At the r²SCAN+U level, Ba2Tb2Co4O11 [P2] shows a number of 2p electrons per oxygen atom in filled states of 5.1 and a centre of gravity of the occupied O 2p states with respect to the Fermi energy of -3.09 eV. According to r²SCAN, Ba3InGe [C2/m] has a number of 4s electrons per germanium atom in filled states of 1.7, a DOS-weighted average of E − E_VBM over occupied Ge 4s states of -7.51 eV, a number of 4p electrons per germanium atom in filled states of 3.9 and a DOS-weighted average of E − E_VBM over occupied Ge 4p states of -1.36 eV. At the r²SCAN+rVV10 level, C21H16FN [P-1] shows a number of 2p electrons per carbon atom in filled states of 2.8, a DOS-weighted average of E − E_VBM over occupied C 2p states of -5.33 eV, a number of 1s electrons per hydrogen atom in filled states of 0.7, a DOS-weighted average of E − E_VBM over occupied H 1s states of -6.30 eV, a number of 2p electrons per nitrogen atom in filled states of 3.1 and a DOS-weighted average of E − E_VBM over occupied N 2p states of -6.04 eV. At the r²SCAN level, HfNbGe [I4/mmm] shows a number of 4p electrons per germanium atom in filled states of 3.0 and a centre of gravity of the occupied Ge 4p states with respect to the Fermi energy of -3.18 eV.